Calculations on h-BN-like ZnO with 8.33% In and 4.17% compensating vacancies on the cation sublattice, constrained to be planar (zero pressure, one Zn42In4O48 SQS) with PBEsol (remark: not checked against measurements) yield a relative energy with respect to the wurtzite phase of 79.5 meV per formula unit. With r2SCAN, we obtain for rock salt AlN with Zn on 4.17% of the cation sites and Ge on 4.17% of the cation sites (stress-free, one quasi-random Al44Zn2Ge2N48 cell) (remark: the same calculation in r2SCAN+rVV10 missed its lab check) a relative energy with respect to the wurtzite phase of 409.4 meV per formula unit. With LDA, we obtain for layered hexagonal AlN alloyed with Ga and Gd (16.7% and 16.7% of the cation sublattice, respectively), flat layers imposed (zero pressure, one Al32Ga8Gd8N48 SQS) (remark: not checked against measurements) a relative energy with respect to the wurtzite phase of 249.8 meV per formula unit. With r²SCAN+rVV10, we obtain for rock-salt GaN co-doped with 8.33 at.% Zn and 8.33 at.% Ge (cation basis) (zero pressure, one Ga40Zn4Ge4N48 SQS) (remark: this method missed its lab check) a relative energy with respect to the wurtzite phase of 834.5 meV per formula unit. With LDA, we obtain for zinc blende AlN with C on 2.08% of the anion sites and O on 2.08% of the anion sites (stress-free, Al48CN46O cell) (remark: not checked against measurements) a relative energy with respect to the wurtzite phase of 46.1 meV per formula unit. With r2SCAN, we obtain for layered hexagonal (held flat) ZnO with Ce on 4.17% of the cation sites and compensating vacancies on 4.17% of the cation sites (stress-free, one quasi-random Zn44Ce2O48 cell) (remark: not checked against measurements) a relative energy with respect to the wurtzite phase of 123.5 meV per formula unit. With r²SCAN+rVV10, we obtain for zinc-blende AlN doped with 6.25% Mg on the cation sublattice and compensated by 2.08% vacancies on the N sublattice (zero pressure, one Al45Mg3N47 SQS) (remark: not checked against measurements) a relative energy with respect to the wurtzite phase of 45.9 meV per formula unit. With HSE06 on r²SCAN+rVV10 geometries, we obtain for rock-salt ZnO co-doped with 4.17 at.% Na and 4.17 at.% B (cation basis) (zero pressure, one Zn44Na2B2O48 SQS) (remark: the same calculation in r2SCAN+rVV10 missed its lab check) a relative energy with respect to the wurtzite phase of 244.1 meV per formula unit.